First-principles data

When a Tb2OCl3(40-1) slab in C2/m is calculated with r2SCAN+rVV10, the surface energy is 0.3 J m⁻².
We ran r2SCAN+rVV10 on an aluminate sodalite Sr4Al6O12Se(111) slab (remark: may be polar) and found that its surface energy is 1.5 J m⁻².
We ran r2SCAN+rVV10 on a Ga7AlAs8(100) slab in F-43m and found that its surface energy is 1.1 J m⁻².
We ran DFT-r2SCAN on a CdSnGeSbP(01-2) slab in P1 and found that its surface energy is 0.5 J m⁻².
When the (10-10) surface of Sr3Ir(CN)3 in P63/m is calculated with DFT-r2SCAN, the surface energy is 0.6 J m⁻².
We ran DFT-r2SCAN on the (10-11) surface of ScPtIn in P-62m and found that its surface energy is 1.3 J m⁻².
When the (110) surface of SrGa2O4 in P21/c is calculated with DFT-r2SCAN, the surface energy is 1.1 J m⁻².
When a GaThSbO6(11-20) slab in P312 is calculated with DFT-r2SCAN, the surface energy is 1.4 J m⁻².
We ran DFT-r2SCAN on a Mg2GaSbN4(010) slab in Pc and found that its surface energy is 1.4 J m⁻².
When a GeO2(100) slab in I-42d is calculated with DFT-r2SCAN (remark: perhaps lowered by a distortion), the surface energy is 0.8 J m⁻².
We ran DFT-r2SCAN on the (010) surface of MgZn2Te3 in Imm2 and found that its surface energy is 0.3 J m⁻².
We ran DFT-r2SCAN on a LiSn4Se8(111) slab in F-43m and found that its surface energy is 0.2 J m⁻².
We ran DFT-r2SCAN on a HfTiCN(10-14) slab in R3m and found that its surface energy is 1.6 J m⁻².
We ran DFT-r2SCAN on the (111) surface of Li6Au in Cmcm and found that its surface energy is 0.5 J m⁻².
When a Mg2SnGeP4(211) slab in I-4 is calculated with r2SCAN+rVV10, the surface energy is 1.0 J m⁻².
We ran DFT-r2SCAN on the (211) surface of AgZnMn4Se8 in F-43m and found that its surface energy is 0.5 J m⁻².
We ran DFT-r2SCAN on a KBaBi2O6(100) slab in I-42m and found that its surface energy is 0.9 J m⁻².
We ran DFT-r2SCAN on the (001) surface of scheelite-type PbWO4 in I41/a and found that its surface energy is 0.3 J m⁻².
When a SrCa2Zn4(001) slab in Immm is calculated with DFT-r2SCAN, the surface energy is 0.5 J m⁻².
We ran DFT-r2SCAN on the (11-23) surface of In3GaO6 in R-3 and found that its surface energy is 1.3 J m⁻².
We ran DFT-r2SCAN on a CuInSeS(101) slab in I212121 and found that its surface energy is 0.5 J m⁻².
When a BaY6Mg2O12(11-21) slab in P-6 is calculated with DFT-r2SCAN (remark: perhaps lowered by a distortion), the surface energy is 1.0 J m⁻².
When the (110) surface of NaZn2GaSe4 in I-42m is calculated with DFT-r2SCAN, the surface energy is 0.4 J m⁻².
When a Nb2Mn3Al(11-21) slab in P63/mmc is calculated with DFT-r2SCAN, the surface energy is 2.3 J m⁻².
We ran DFT-r2SCAN on the (12-2) surface of Pd3Ag6Au2 in P-1 and found that its surface energy is 1.1 J m⁻².
We ran r2SCAN+rVV10 on the (33-1) surface of Cd3In2S6 in Cm and found that its surface energy is 0.7 J m⁻².
We ran r2SCAN+rVV10 on a Li2MgBr4(201) slab in Cmmm and found that its surface energy is 0.3 J m⁻².
When a CaHo2Zn3(110) slab in P4/mmm is calculated with DFT-r2SCAN, the surface energy is 1.0 J m⁻².
When a TaNb4Ge3(211) slab in I4/mcm is calculated with DFT-r2SCAN, the surface energy is 2.1 J m⁻².
We ran r2SCAN+rVV10 on a CsDyZnTe3(130) slab in Cmcm and found that its surface energy is 0.4 J m⁻².
We ran DFT-r2SCAN on an YNb3O9(10-1) slab in P21/m and found that its surface energy is 1.1 J m⁻².
When a HfCoGe(210) slab in Pnma is calculated with DFT-r2SCAN, the surface energy is 2.0 J m⁻².